Simulation summary

compound  space group  case  theory  remark  formation energy [eV]
LaYO3 (lanthanum yttrium oxide)  Cm  neutral O-site vacancy (VO) (site 1 of 3), in-plane strain: +4.5% biaxial, plane: (10-10), cell size: 30 atoms, μ_i = μ_i(pure element)  revTPSS  doubtful: it includes the strain energy of another functional's geometry  6.37
Y3Sc2AlN6  P3m1  neutral Sc-site vacancy (VSc) (site 2 of 2), 36-atom simulation cell, with respect to the elemental phases  PBE  -  9.31
β-RuP4  P-1  neutral P vacancy (site 1 of 6), 30-atom cell, P-rich  PBEsol  -  3.53
BiSbSeTe2  -  neutral Sb-site vacancy (VSb) (next to 1 Se and 5 Te) in a sheet, 20-atom simulation cell, with respect to the elemental phases  LDA  doubtful: it includes the strain energy of another functional's geometry  1.88